Computed values

When the reaction Hf-O + HCl → Hf-Cl + H-O of one molecule with one Hf-O bond in amorphous HfSiO4 (at one 1.99 Å bond picked for a low transition state, with the attacked Hf bonded to 5 O, and the leaving O to 1 Si and 1 Hf at an angle of 109° to the bond) is calculated with r2SCAN+rVV10 (remark: this method missed its lab check on reaction energies; a learned potential made the glass; other bonds change too; the search is unsure in glasses with a metal; the attacked bond doesn't fully break), the free energy of reaction (each gas at 1 bar, 25 °C) is -0.25 eV, the free energy of reaction (each gas at 1 bar, 400 °C) is 0.32 eV and the free energy of reaction (each gas at 1 bar, 900 °C) is 1.05 eV.
When the reaction Si-C + H2O → Si-OH + H-C of one molecule with one Si-C bond in amorphous SiC:H dielectric whose H atomic fraction is 42% (represented by Si$_{40}$C$_{44}$H$_{60}$) (scissile bond 1.92 Å, one site picked for a low-lying TS, Si reaction center bound to 1 H and 3 C, departing C bound to 4 Si at 82°, 110° and 130° from the scissile bond) is calculated with r2SCAN+rVV10 (remark: this method missed its lab check on reaction energies; the glass is a bond-switching model), the free energy of reaction (each gas at 1 bar, 25 °C) is -0.57 eV, the free energy of reaction (each gas at 1 bar, 400 °C) is 0.05 eV and the free energy of reaction (each gas at 1 bar, 900 °C) is 0.84 eV.
When the reaction Si-N + H2 → Si-H + H-N of one molecule with one Si-N bond in amorphous Si2N2O (at one 1.73 Å bond picked as typical, with the attacked Si bonded to 1 O and 3 N, and the leaving N to 3 Si at angles of 86° and 119° to the bond) is calculated with r2SCAN+rVV10 (remark: this method missed its lab check on reaction energies; a learned potential made the glass; the attacked bond doesn't fully break), the free energy of reaction (each gas at 1 bar, 25 °C) is 2.35 eV, the free energy of reaction (each gas at 1 bar, 400 °C) is 2.87 eV and the free energy of reaction (each gas at 1 bar, 900 °C) is 3.57 eV.
We ran r2SCAN+rVV10 on the reaction Si-N + H2 → Si-H + H-N of one molecule with one Si-N bond in a-SiBCN containing 8 at.% H (Si$_{28}$B$_{24}$N$_{54}$C$_8$H$_{10}$ cell) (one 1.86 Å Si-N bond singled out for a low TS, attacked Si center bearing 3 N and 1 C, outgoing N attached to 3 Si with its other bonds 107° and 119° from the one that breaks) (remark: this method missed its lab check on reaction energies; the glass is a bond-switching model; this glass's gap and easiest reactions may be those of defects) and found that its free energy of reaction (each gas at 1 bar, 25 °C) is -0.12 eV, its free energy of reaction (each gas at 1 bar, 400 °C) is 0.37 eV and its free energy of reaction (each gas at 1 bar, 900 °C) is 1.04 eV.
We ran r2SCAN+rVV10 on the reaction Al-O + HF → Al-F + H-O of one molecule with one Al-O bond in amorphous HfAl2O5 (at one 1.85 Å bond picked for a low transition state, with the attacked Al bonded to 5 O, and the leaving O to 3 Al at angles of 95° and 125° to the bond) (remark: this method missed its lab check on reaction energies; a learned potential made the glass; other bonds change too; the search is unsure in glasses with a metal; the molecule falls apart with no barrier; the attacked bond doesn't fully break) and found that its free energy of reaction (each gas at 1 bar, 25 °C) is -0.32 eV, its free energy of reaction (each gas at 1 bar, 400 °C) is 0.27 eV and its free energy of reaction (each gas at 1 bar, 900 °C) is 1.02 eV.
When the reaction Si-O + HCl → Si-Cl + H-O of one molecule with one Si-O bond in Si$_{27}$C$_{18}$O$_{45}$H$_{54}$ supercell representing low-k OSG (SiCOH) with 2 terminal methyls per 3 Si (representative scissile bond of 1.62 Å, attacked Si center 4-fold coordinated by O, departing O 2-fold by Si with a bond angle of 145°) is calculated with r2SCAN+rVV10 (remark: this method missed its lab check on reaction energies; the glass is a bond-switching model), the free energy of reaction (each gas at 1 bar, 25 °C) is 1.08 eV, the free energy of reaction (each gas at 1 bar, 400 °C) is 1.64 eV and the free energy of reaction (each gas at 1 bar, 900 °C) is 2.35 eV.
When the reaction Sn-O + HF → Sn-F + H-O of one molecule with one Sn-O bond in amorphous SnO2 (at one 1.93 Å bond picked for a low transition state, with the attacked Sn bonded to 5 O, and the leaving O to 2 Sn at an angle of 141° to the bond) is calculated with r2SCAN+rVV10 (remark: this method missed its lab check on reaction energies; a learned potential made the glass; other bonds change too; the search is unsure in glasses with a metal; the molecule falls apart with no barrier; the attacked bond doesn't fully break), the free energy of reaction (each gas at 1 bar, 25 °C) is -1.13 eV, the free energy of reaction (each gas at 1 bar, 400 °C) is -0.51 eV and the free energy of reaction (each gas at 1 bar, 900 °C) is 0.29 eV.
We ran r2SCAN+rVV10 on the reaction Si-O + HF → Si-F + H-O of one molecule with one Si-O bond in amorphous SiO$_2$ with one OH group per six Si atoms (Si$_{36}$O$_{75}$H$_6$ model) (representative scissile bond of 1.61 Å, attacked Si center 4-fold coordinated by O, departing O 2-fold by Si with a bond angle of 156°) (remark: this method missed its lab check on reaction energies; the glass is a bond-switching model; the attacked bond doesn't fully break) and found that its free energy of reaction (each gas at 1 bar, 25 °C) is 0.49 eV, its free energy of reaction (each gas at 1 bar, 400 °C) is 1.09 eV and its free energy of reaction (each gas at 1 bar, 900 °C) is 1.86 eV.